r2SCAN-D4/SMD//B3LYP-D4 run on Si-O bond-breaking step in wet etching of low-k OSG (modeled by the Si(CH3)2(OH)-OH cluster) by HF plus H3O⁺ in water, direct reaction with 1 M pre-associated etchant without forming an adduct, 3 extra explicit solvent waters (remark: this method missed its lab check) finished: Gibbs energy barrier at 25 °C (largest rise from the reactants or any minimum reached first) = 56.4 kJ/mol, log10 of the Eyring rate per bond in s⁻¹ (25 °C, 1 mol/L of preassociated etchant) = 2.9
LC-ωPBE-D3(BJ)/SMD//B3LYP-D4 run on Y silicate Y-O scission by HF2⁻ (Y(OH)2(H2O)-OSi(OH)3 cluster, aqueous phase), extra explicit H2O: 3, etchant: 1 mol/L, path: alternative to lowest found, mechanism: metal binds incoming group first (remark: this method missed its lab check; the metal has fewer neighbors than in many solids, so may react far more easily than its film; the metal may hold too few waters; ωB97M-V's barriers on metals are below measured ones; forms with a further bridge, which can be much lower, were left out) finished: Gibbs energy barrier at 25 °C (largest rise from the reactants or any minimum reached first) = 42.3 kJ/mol
ωB97M-V/SMD//B3LYP-D4 run on aqueous etch step in which water breaks the Ge-H bond of SiGe (modeled as the cluster Ge(SiH3)(OH)2-H), pure water, 3 explicit water molecules added, via the associative pathway (remark: this method missed its lab check; ωB97M-V's barriers for Ge and SiGe are far above those from measured etch rates) finished: Gibbs energy barrier at 25 °C (largest rise from the reactants or any minimum reached first) = 141.9 kJ/mol, log10 of the Eyring rate per bond in s⁻¹ (25 °C, in pure water) = -12.1
ωB97M-V/C-PCM//B3LYP-D4 run on aqueous reaction SiF2NH(SiH2NH)2 (ring cluster model of silicon nitride) + OH⁻ with Si–N cleavage at SiF2-NH, extra explicit waters: 3, etchant: 1 M, mechanism: associative, path: alternative to the lowest found (remark: this method missed its lab check; ωB97M-V's Si-N barriers are far below those from measured etch rates) finished: Gibbs energy barrier at 25 °C (largest rise from the reactants or any minimum reached first) = 50.6 kJ/mol
ωB97M-V/C-PCM//B3LYP-D4 run on Si nitride Si-N bond cleavage by H2PO4⁻ (Si(OH)3-N(SiH3)2 cluster, aqueous phase), 3 additional explicit water molecules, 1 M etchant, associative mechanism (remark: this method missed its lab check; ωB97M-V's Si-N barriers are far below those from measured etch rates) finished: Gibbs energy barrier at 25 °C (largest rise from the reactants or any minimum reached first) = 63.3 kJ/mol, log10 of the Eyring rate per bond in s⁻¹ (25 °C, 1 mol/L of etchant) = 1.7
PBE0-D3(BJ)/SMD//B3LYP-D4 run on H3O⁺-assisted cleavage of the Si–N bond by HF in water for the Si(CH3)3-NHSiH3 cluster model of SiCN, direct reaction with 1 M pre-associated etchant without forming an adduct, 3 extra explicit solvent waters (remark: this method missed its lab check; ωB97M-V's Si-N barriers are far below those from measured etch rates) finished: Gibbs energy barrier at 25 °C (largest rise from the reactants or any minimum reached first) = 36.0 kJ/mol, log10 of the Eyring rate per bond in s⁻¹ (25 °C, 1 mol/L of preassociated etchant) = 6.5
ωB97M-V/SMD//B3LYP-D4 run on SiH(OH)2-NHSiH3 + H3PO4 reaction in water (Si–N bond breaking, silicon nitride cluster model), extra explicit waters: 3, etchant: 1 M, mechanism: associative, path: alternative to the lowest found (remark: this method missed its lab check; ωB97M-V's Si-N barriers are far below those from measured etch rates) finished: Gibbs energy barrier at 25 °C (largest rise from the reactants or any minimum reached first) = 47.8 kJ/mol
r2SCAN-D4/SMD//B3LYP-D4 run on aqueous cleavage of the Si-O bond of Si(OPO(OH)2)(OSiH3)2-OSiH3 (a cluster model of SiO2) by water (helped by H3PO4), extra explicit waters: 3, etchant: 1 M, mechanism: associative, path: alternative to the lowest found (remark: this method missed its lab check) finished: Gibbs energy barrier at 25 °C (largest rise from the reactants or any minimum reached first) = 49.6 kJ/mol
DLPNO-CCSD(T)/CBS//B3LYP-D4 plus ωB97M-V/SMD solvation run on wet-etch step in which aqueous HF2⁻ breaks the Ge-Si bond of the SiGe cluster model GeH2(OH)-SiH3, extra explicit waters: 3, etchant: 1 M, mechanism: associative, path: alternative to the lowest found (remark: this method missed its lab check; ωB97M-V's barriers for Ge and SiGe are far above those from measured etch rates) finished: Gibbs energy barrier at 25 °C (largest rise from the reactants or any minimum reached first) = 160.0 kJ/mol
ωB97M-V/SMD//B3LYP-D4 run on HF attack on an InCl2(H2O)-NH2 cluster representing InN with In–N bond rupture in aqueous medium, 3 extra explicit H2O, [etchant] = 1 M, incoming ligand coordinates to the metal first (remark: this method missed its lab check; the metal has fewer neighbors than in many solids, so may react far more easily than its film; the metal may hold too few waters; ωB97M-V's barriers on metals are below measured ones) finished: Gibbs energy barrier at 25 °C (largest rise from the reactants or any minimum reached first) = 60.7 kJ/mol, log10 of the Eyring rate per bond in s⁻¹ (25 °C, 1 mol/L of etchant) = 2.2
LC-ωPBE-D3(BJ)/SMD//B3LYP-D4 run on the aqueous oxidation of the Si-H bond of SiH(SiH3)2-H (a cluster model of silicon) by H2O2 with F⁻, 3 further explicit waters, etchant at 1 mol/L, its parts already together, an alternative to the lowest path found, multistep oxidation (remark: this method missed its lab check) finished: Gibbs energy barrier at 25 °C (largest rise from the reactants or any minimum reached first) = 153.8 kJ/mol
PBE0-D3(BJ)/SMD//B3LYP-D4 run on aqueous cleavage of the Si-O bond of Si(OH)-O at a corner of the cage Si4O6, whose other corners bear H (a cluster model of SiO2) by HF, 3 additional explicit water molecules, 1 M etchant, associative mechanism (remark: this method missed its lab check) finished: Gibbs energy barrier at 25 °C (largest rise from the reactants or any minimum reached first) = 44.6 kJ/mol, log10 of the Eyring rate per bond in s⁻¹ (25 °C, 1 mol/L of etchant) = 5.0
ωB97M-V/SMD//B3LYP-D4 run on the aqueous cleavage of the Si-O bond of Si(OSiH3)2(OH)-OSiH3 (a cluster model of SiO2) by HF with H3O⁺, 3 further explicit waters, etchant at 1 mol/L, its parts already together, associative path (remark: this method missed its lab check) finished: Gibbs energy barrier at 25 °C (largest rise from the reactants or any minimum reached first) = 68.4 kJ/mol, log10 of the Eyring rate per bond in s⁻¹ (25 °C, 1 mol/L of preassociated etchant) = 0.8
ωB97M-V/SMD//B3LYP-D4 run on reaction of HF2⁻(aq) with the low-k SiOCH model cluster Si(OSiH3)2(OH)-CH3 that cleaves the Si–C bond, extra explicit waters: 3, etchant: 1 M, mechanism: associative, path: alternative to the lowest found (remark: this method missed its lab check) finished: Gibbs energy barrier at 25 °C (largest rise from the reactants or any minimum reached first) = 162.5 kJ/mol
PBE0-D3(BJ)/SMD//B3LYP-D4 run on the aqueous cleavage of the Si-Ge bond of SiHF2-GeH3 (a cluster model of SiGe) by HF, 3 further explicit waters, etchant at 1 mol/L, associative path (remark: this method missed its lab check; ωB97M-V's barriers for Ge and SiGe are far above those from measured etch rates) finished: Gibbs energy barrier at 25 °C (largest rise from the reactants or any minimum reached first) = 67.0 kJ/mol, log10 of the Eyring rate per bond in s⁻¹ (25 °C, 1 mol/L of etchant) = 1.1
ωB97M-V/SMD//B3LYP-D4 run on aqueous cleavage of the Ge-O bond of Ge(OH)3-OSiH3 (a cluster model of SiGe's oxide) by H2O2 (keeping its O-O bond), 3 additional explicit water molecules, 1 M etchant, associative mechanism (remark: this method missed its lab check) finished: Gibbs energy barrier at 25 °C (largest rise from the reactants or any minimum reached first) = 70.9 kJ/mol, log10 of the Eyring rate per bond in s⁻¹ (25 °C, 1 mol/L of etchant) = 0.4, log10 of the second-order Eyring rate constant per bond in L mol⁻¹ s⁻¹ (25 °C, dilute limit) = 0.4
DLPNO-CCSD(T)/CBS//B3LYP-D4 plus ωB97M-V/SMD solvation run on aqueous cleavage of the Si-O bond of SiH(SiH3)2-OH (a cluster model of silicon) by F⁻, 3 additional explicit water molecules, 1 M etchant, associative mechanism (remark: this method missed its lab check) finished: Gibbs energy barrier at 25 °C (largest rise from the reactants or any minimum reached first) = 92.8 kJ/mol, log10 of the Eyring rate per bond in s⁻¹ (25 °C, 1 mol/L of etchant) = -3.5
LC-ωPBE-D3(BJ)/SMD//B3LYP-D4 run on Si nitride Si-N bond cleavage by HF2⁻ (Si(NH2)(OH)2-N(SiH3)2 cluster, aqueous phase), extra explicit waters: 3, etchant: 1 M, mechanism: associative, path: alternative to the lowest found (remark: this method missed its lab check; ωB97M-V's Si-N barriers are far below those from measured etch rates) finished: Gibbs energy barrier at 25 °C (largest rise from the reactants or any minimum reached first) = 64.0 kJ/mol
ωB97M-V/C-PCM//B3LYP-D4 run on hydrolysis of the Zr–N bond by liquid water in the Zr(OH)3-NHZr(OH)3 cluster model of an oxidized zirconium nitride surface, model with 3 extra explicit waters, bond hydrolysis in pure water (remark: this method missed its lab check; rough, as its top isn't a saddle; the metal has fewer neighbors than in many solids, so may react far more easily than its film; the metal may hold too few waters; ωB97M-V's barriers on metals are below measured ones; forms with a further bridge, which can be much lower, were left out) finished: Gibbs energy barrier at 25 °C (largest rise from the reactants or any minimum reached first) = 41.3 kJ/mol, log10 of the Eyring rate per bond in s⁻¹ (25 °C, in pure water) = 5.6
ωB97M-V/SMD//B3LYP-D4 run on aqueous-phase rupture of the Si–O linkage in Si(OSiH3)2F-OSiH3, a cluster mimicking SiO2, by a pair of HF molecules, reactants plus 3 explicit H2O, preformed etchant complex conc. 1 M, associative mechanism (remark: this method missed its lab check) finished: Gibbs energy barrier at 25 °C (largest rise from the reactants or any minimum reached first) = 57.7 kJ/mol, log10 of the Eyring rate per bond in s⁻¹ (25 °C, 1 mol/L of preassociated etchant) = 2.7
PBE0-D3(BJ)/SMD//B3LYP-D4 run on aqueous cleavage of the Si-O bond of SiF3-OAs(OH)2 (a cluster model of arsenic-doped oxide) by HF with H3O⁺, 1 M pre-complexed etchant, +3 explicit H2O, associative route, alternative to the lowest route found (remark: this method missed its lab check) finished: Gibbs energy barrier at 25 °C (largest rise from the reactants or any minimum reached first) = 35.9 kJ/mol
PBE0-D3(BJ)/SMD//B3LYP-D4 run on Si nitride Si-N bond cleavage by OH⁻ (SiF3-NHSi(OH)3 cluster, aqueous phase), extra explicit waters: 3, etchant: 1 M, mechanism: associative, path: alternative to the lowest found (remark: this method missed its lab check; ωB97M-V's Si-N barriers are far below those from measured etch rates) finished: Gibbs energy barrier at 25 °C (largest rise from the reactants or any minimum reached first) = 57.5 kJ/mol
DLPNO-CCSD(T)/CBS//B3LYP-D4 plus ωB97M-V/SMD solvation run on wet chemical oxidation of the Si-Si bond of Si(SiH3)2(OH)-SiH3 (Si cluster model) with aqueous H2O2, 2 extra explicit H2O, [etchant] = 1 M, multistep oxidation pathway (remark: this method missed its lab check) finished: Gibbs energy barrier at 25 °C (largest rise from the reactants or any minimum reached first) = 113.0 kJ/mol, log10 of the Eyring rate per bond in s⁻¹ (25 °C, 1 mol/L of etchant) = -7.0
LC-ωPBE-D3(BJ)/SMD//B3LYP-D4 run on wet-etch step in which aqueous HF2⁻ breaks the Y-O bond of the Y2O3 cluster model Y(OH)F(H2O)-OY(OH)2(H2O), 3 extra explicit H2O, [etchant] = 1 M, incoming ligand coordinates to the metal first (remark: this method missed its lab check; rough, as its top isn't a saddle; the metal has fewer neighbors than in many solids, so may react far more easily than its film; the metal may hold too few waters; ωB97M-V's barriers on metals are below measured ones; forms with a further bridge, which can be much lower, were left out) finished: Gibbs energy barrier at 25 °C (largest rise from the reactants or any minimum reached first) = 39.7 kJ/mol, log10 of the Eyring rate per bond in s⁻¹ (25 °C, 1 mol/L of etchant) = 5.8